Task: estimate the transition-state theory on r2SCAN+rVV10 result for the reaction O-InMe(dmp)* + H2O → O-In(OH)(dmp)* + CH4 (co-reactant's ligand exchange; following O-H* + InMe2(dmp) → O-InMe(dmp)* + CH4; the grafted In is bonded to two OH of the surface; dmp = 3-dimethylaminopropyl) on hydroxylated β-Ga2O3(010) surface (5.8 terminal OH nm⁻², 5.8 bridging OH nm⁻²) (1.37 nm² cell) (remark: this method missed its lab check on barriers; a higher saddle may lie on the way; the barrier may be largely the molecule's release from another site).
Answer: log10 of the rate constant of crossing the barrier in s⁻¹ (from the adsorbed state, 400 °C) 2.8